Crystal & Space group & Functional & Remark & Result \\
\hline
ScZnAlO4 & R3m, No. 160 & PBEsol & - & bulk elastic modulus 185 GPa \\
HfGeO4 & Cmmm, No. 65 & DD-r²SCANH & - & theoretical band-gap energy 4.2 eV \\
TaW3Mo4 & Pmmm, No. 47 & r²SCAN & doubtful & DOS near E_F (about ±0.2 eV) 0.476 states/eV per atom \\
AlP & P42/mnm, No. 136 & PET-OMat-S+D3(BJ) (machine-learned potential) & - & volume 21 Å³ per atom \\